r²SCAN gives NbNiB₂ [Pnma, no. 62] a bulk modulus B of 278 GPa.
r2SCAN+rVV10 gives Ba₂RhIrN₂ [P3̄m1, no. 164] a bulk modulus B of 71 GPa.
PBE gives CaCeS2 [R-3m] a bulk modulus B of 64 GPa.
r²SCAN gives Li₂NdGa [Fm3̄m, no. 225] a bulk modulus B of 47 GPa.
r2SCAN+rVV10 predicts that Eu₃Be₃Si₂As [P6̄m2, no. 187] has a bulk modulus B of 69 GPa.
PBE gives NaAlGe [P4/nmm, no. 129] a bulk modulus B of 37 GPa.
r²SCAN gives beta-NiZn [Pm3̄m, no. 221] a bulk modulus B of 171 GPa.
r2SCAN+rVV10 gives PbVO3 [P4mm] a bulk modulus B of 73 GPa.
r²SCAN gives CrB-type scandium monosilicide a bulk modulus B of 107 GPa.
r²SCAN gives SrIr₂In₂ [I4/mmm, no. 139] a bulk modulus B of 107 GPa.
r²SCAN gives Nb₄Al₄Si₂C₉ [P3̄m1, no. 164] a bulk modulus B of 232 GPa.
r²SCAN gives Ni₃Bi [I4/mmm, no. 139] a bulk modulus B of 51 GPa.
r²SCAN gives TaFeAs [Pnma, no. 62] a bulk modulus B of 182 GPa.
r2SCAN+rVV10 predicts that Pb₃Ir₂Te₃ [R3̄, no. 148] has a bulk modulus B of 83 GPa.
r2SCAN+rVV10 predicts that Cs₂AuBrCl₆ [C2/m, no. 12] has a bulk modulus B of 14 GPa.
r²SCAN gives Sc3NiC4 [Immm] a bulk modulus B of 186 GPa.
PBE gives Zr₂Zn [I4/mmm, no. 139] a bulk modulus B of 98 GPa.
r2SCAN+rVV10 predicts that Tl₂BaSnTe₄ [I4̄2m, no. 121] has a bulk modulus B of 25 GPa.
r²SCAN gives NaSc(CO₃)₂ [R3̄, no. 148] a bulk modulus B of 62 GPa.
r²SCAN gives ThRuGa [P6̄2m, no. 189] a bulk modulus B of 129 GPa.
r²SCAN gives YAuGe [P6₃mc, no. 186] a bulk modulus B of 100 GPa.
r²SCAN predicts that Th₂C [Pmmn, no. 59] has a bulk modulus B of 74 GPa.
r²SCAN predicts that CoNiAl6 [Pmc21] has a bulk modulus B of 129 GPa.
PBE gives TiPt₃ [P6₃/mmc, no. 194] a bulk modulus B of 235 GPa.
PBE predicts that LiH [P63/mmc] has a bulk modulus B of 30 GPa. As measured, LiH (Fm-3m) has a bulk modulus of 35.3 GPa (polycrystal, 298 K, isothermal, 6Li isotope, Born-Mayer fit, static compression).
r²SCAN predicts that sodium bismuthate [Pnna, no. 52] has a bulk modulus B of 89 GPa.
r2SCAN+rVV10 gives MgAu₈Sb [P4/m, no. 83] a bulk modulus B of 137 GPa.
r2SCAN+rVV10 gives MgAl₂Ge₂N₄ [P3̄m1, no. 164] a bulk modulus B of 73 GPa.
PBE gives CrNiAs [P6̄2m, no. 189] (no spin) a bulk modulus B of 191 GPa.
r²SCAN gives Lu2ThS4 [Cmmm] a bulk modulus B of 72 GPa.
PBE gives Ti₄Nb₃Ga [Im3̄m, no. 229] a bulk modulus B of 131 GPa.
r²SCAN gives Hf₃TaC₄ [R3̄m, no. 166] a bulk modulus B of 269 GPa.